- ordered Hf0.5Zr0.5O2 (space group No. 7), defect pair of a tungsten-on-hafnium substitution and an aluminum-on-zirconium substitution, polar orthorhombic phase, Hf and Zr in alternate (001) planes, charge 0, spin 1/2, about C1 symmetry, nucleus: O with 1 W at 2.06 Å, 2 Zr at 2.12 to 2.24 Å, 1 Hf at 2.35 Å and 1 O at 2.37 Å, 2.06 Å from the atom with the most spin: r2SCAN on HSE06 geometries (remark: in a test radical the isotropic part was over 25% off the all-electron value) isotropic ¹⁷O hyperfine coupling a -4.10 MHz, axial ¹⁷O hyperfine coupling b (A∥ = a + 2b) -5.78 MHz
- β-Ga2O3 (space group No. 12), sulfur-on-oxygen substitution, charge +3, spin 1/2, on the O site with 3 Ga at a mean 1.91 Å, about C1 symmetry, nucleus: O with 1 S at 1.58 Å and 1 Ga at 2.02 Å, 1.58 Å from the atom with the most spin: r2SCAN on HSE06 geometries (remark: this charge is never the stable one; in a test radical the isotropic part was over 25% off the all-electron value) isotropic ¹⁷O hyperfine coupling a -24.9 MHz, axial ¹⁷O hyperfine coupling b (A∥ = a + 2b) -28.9 MHz
- theta-Al2O3, defect pair of interstitial hydrogen and a vacant oxygen site, charge 0, spin 1/2, on the O site with 3 Al at a mean 1.79 Å, about Cs symmetry, nucleus: O with 3 Al at 1.76 to 1.87 Å, 3.07 Å from the atom with the most spin: DD-PBE0 on HSE06 geometries (remark: this charge is never the stable one) isotropic ¹⁷O hyperfine coupling a -14.6 MHz, axial ¹⁷O hyperfine coupling b (A∥ = a + 2b) -2.27 MHz, quadrupole coupling eQVzz/h of ¹⁷O 3.13 MHz, net spin on the atom (in its Voronoi cell) 0.025 electrons
- HfO2 (space group Pca21), In on Hf's site, charge -2, spin 1/2, about C1 symmetry, nucleus: O with 3 Hf at 2.08 to 2.17 Å, 2.53 Å from the atom with the most spin: r2SCAN on HSE06 geometries (remark: this charge is never the stable one; the electron may be partly the host's own; in a test radical the isotropic part was over 25% off the all-electron value) isotropic ¹⁷O hyperfine coupling a -54.8 MHz, axial ¹⁷O hyperfine coupling b (A∥ = a + 2b) -4.59 MHz
- monoclinic ZrO2, defect pair of a titanium-on-zirconium substitution and a fluorine-on-oxygen substitution, charge 0, spin 1/2, on the O site with 3 Zr at a mean 2.09 Å, about C1 symmetry, nucleus: O with 3 Zr at 2.15 to 2.27 Å and 1 Ti at 2.16 Å, 2.16 Å from the atom with the most spin: DFT-HSE06 isotropic ¹⁷O hyperfine coupling a 2.25 MHz, axial ¹⁷O hyperfine coupling b (A∥ = a + 2b) -1.56 MHz, quadrupole coupling eQVzz/h of ¹⁷O -0.85 MHz, field-gradient asymmetry η 0.89, net spin on the atom (in its Voronoi cell) 0.009 electrons, net p spin on the atom (in its PAW sphere) -0.001 electrons
- periclase (MgO), defect pair of a scandium-on-magnesium substitution and a boron-on-magnesium substitution, charge +1, spin 1/2, about Cs symmetry, nucleus: O with 6 Mg at 2.09 to 2.12 Å, 2.99 Å from the atom with the most spin: r2SCAN on HSE06 geometries (remark: in a test radical the isotropic part was over 25% off the all-electron value) isotropic ¹⁷O hyperfine coupling a -8.29 MHz, axial ¹⁷O hyperfine coupling b (A∥ = a + 2b) -0.35 MHz